{"formula": "low-density a-InGaZnO₄ (ρ = 4.75 g/cm³)", "case": "Ga atom (neighbours O at 1.80, 1.80, 1.86 and 1.97 Å; nearest metal Zn at 2.96 Å; 2.42 Å from the defect) at interstitial H (charge +1; as a hydroxyl; nearest metals Ga at 2.4 Å, In at 2.6 Å, Zn at 2.8 Å, Ga at 3.2 Å and Zn at 3.3 Å)", "xc": "r²SCAN ΔSCF", "remark": "not checked against measurements; a learned potential made the glass; without the cell's charged background, about 0.2 eV higher per unit of positive charge", "Ga 2p BE shift vs. mean Ga BE of the defect-free film [eV]": 0.34}